{"compound": "AlBN2", "space_group": "Cm, monoclinic", "system": "Cd dopant on an Al site (CdAl), 25% Cd", "method": "PBE", "lattice constant a [Å]": 6.120, "lattice parameter b [Å]": 2.679, "lattice constant c [Å]": 4.983, "avg. dopant–NN distance (4 neighbors) [Å]": 2.186, "change in cell volume per atom [%]": 8.381}
{"compound": "α-silicon nitride", "space_group": "P31c, trigonal", "system": "Ga dopant on a Si site (GaSi) (site 2 of 2), 1 in 12", "method": "LDA", "remark": "doubtful", "cell spin magnetic moment [μB]": 0.439, "largest single-site spin moment (m_max) [μB]": 0.065}
{"compound": "AuCoZn2", "space_group": "P4/mmm, tetragonal", "method": "PBE", "net spin moment [μ_B/atom]": 0.05}
{"compound": "BaSrZr2O6", "space_group": "Cmcm", "method": "MACE-MPA-0+D3(BJ) (machine-learned potential)", "θD from elastic constants [K]": 504.2}
{"compound": "(001) rutile vanadium dioxide surface", "space_group": "P4_2/mnm, tetragonal", "system": "5.7 Å film", "method": "PBE", "work function Φ [eV]": 4.87, "observed": "VO2 (P21/c): work function = 4.81 eV"}
{"compound": "CdGeS3Se3Sn4", "space_group": "P2/m, monoclinic", "method": "PBEsol", "E_form [eV/atom]": -0.40}
{"compound": "Li15Si4", "space_group": "I-43d, cubic", "system": "Ge dopant on a Si site (GeSi), 1 in 8", "method": "PBEsol", "remark": "doubtful", "density of states within about 0.4 eV of the Fermi energy [states/eV per atom]": 0.247}
{"compound": "hexagonal gallium(II) sulfide", "system": "neutral S antisite on the Ga site (SGa), 32-atom cell", "method": "HSE06@PBE", "calculated largest eigenvalue gap in the neighborhood of the Fermi level [eV]": 1.111, "calculated gap between the highest occupied and lowest unoccupied levels [eV]": 0.876, "cell spin magnetic moment [μB]": 1, "largest single-site spin moment (m_max) [μB]": 0.278, "observed": "undoped GaS (P63/mmc): band gap = 2.4 eV (approximate)"}
{"compound": "rock-salt AgCl", "space_group": "Fm-3m", "system": "(001) surface, 8.4 Å film", "method": "PBE", "mean nearest-neighbor separation [Å]": 2.777, "film thickness measured between the outermost atomic centers [Å]": 5.720, "minimum distance between any two atoms [Å]": 2.747}
{"compound": "In3Al3P3Sb2As", "space_group": "P31m", "method": "r2SCAN", "atomic volume [Å³ per atom]": 26.2}
{"compound": "HfIr3", "space_group": "Pm-3m, cubic", "system": "Cu dopant on an Ir site (CuIr), 1 in 24", "method": "PBE", "substitution energy [eV]": 0.80}
{"compound": "wurtzite aluminum arsenide", "space_group": "P6_3mc, hexagonal", "system": "neutral vacant As site (VAs), 36-atom cell", "method": "HSE06", "cell spin magnetic moment [μB]": 1, "largest single-site spin moment (m_max) [μB]": 0.133}
{"compound": "MoN2Zr", "space_group": "P-6m2, hexagonal", "system": "neutral Zr antisite on the Mo site (ZrMo), 36-atom cell, from the pure elements", "method": "PBEsol", "E_form [eV]": -2.71}
{"compound": "AlAsGaSb", "space_group": "I2_12_12_1, orthorhombic", "method": "PBE", "calculated bandgap [eV]": 0.57}
{"compound": "(001) Ni2RuSi6 surface", "space_group": "Immm, orthorhombic", "system": "5.8 Å film", "method": "PBEsol", "surface energy [J m⁻²]": 1.86}
{"compound": "Al4N2PSb", "space_group": "Pm, monoclinic", "system": "neutral P antisite on the Sb site (PSb), 32-atom cell", "method": "r2SCAN", "density of states within about 0.4 eV of the Fermi energy [states/eV per atom]": 0.093}